Computed values

formula  case  theory  remark  result
two-Si-backed N dangling-bond trap near Si3N4 on polar-face Al0.25Ga0.75N  4.6 Å inside the a-Si3N4 layer, measured from interface 2 with the N-face (000-1) of Al0.25Ga0.75N  hybrid DFT (HSE06)  one site in one model; this method missed its lab check  transition level above valence band of Al0.25Ga0.75N (0/-1) 1.59 eV
V_N near the SiO2/Al0.25Ga0.75N interface on the polar faces of Al0.25Ga0.75N  d = 5.9 Å from interface 2 into Al0.25Ga0.75N, (000-1) N-face of Al0.25Ga0.75N abutting SiO2, NN: 2 Al + 2 Ga  hybrid DFT (HSE06)  one site in one model; this method missed its lab check  transition level above valence band of Al0.25Ga0.75N (+1/0) 3.28 eV; transition level below conduction band of Al0.25Ga0.75N (+1/0) 0.44 eV; transition level above valence band of amorphous SiO2 (+1/0) 4.24 eV; transition level below conduction band of amorphous SiO2 (+1/0) 3.23 eV; transition level above valence band of Al0.25Ga0.75N (0/-1) 3.44 eV; transition level below conduction band of Al0.25Ga0.75N (0/-1) 0.28 eV
nitrogen vacancy near the Al2O3/Al0.25Ga0.75N(0001) interface  distance from interface 1 1.5 Å, within Al0.25Ga0.75N, (0001) Ga-face in contact with Al2O3  DFT (r2SCAN)  one site in one model; the defect moves or rebonds away from this site; includes a wider rearrangement of the stack; a lower state of another sort isn't counted; an unsure charge correction; the same calculation in HSE06 missed its lab check  transition level above valence band of Al0.25Ga0.75N (+3/+1) 1.36 eV